First-principles data

At the r2SCAN with HSE06 band edges level, an iridium dopant on a silicon site in beta-Si$_3$N$_4$ (best-case growth conditions for incorporation, μ_Ir = -0.06 eV and μ_Si = -1.6 eV with the elemental standard states as zero) (remark: not checked against measurements) shows a defect formation energy of the +2 charge state for E$_F$ at the valence band edge of 4.50 eV, a defect formation energy of the +1 charge state for E$_F$ at the valence band edge of 4.60 eV, a defect formation energy of the 0 charge state for E$_F$ at the valence band edge of 6.40 eV, a defect formation energy of the -1 charge state for E$_F$ at the valence band edge of 9.32 eV, a defect formation energy of the -2 charge state for E$_F$ at the valence band edge of 13.39 eV and a midgap formation energy of 6.40 eV.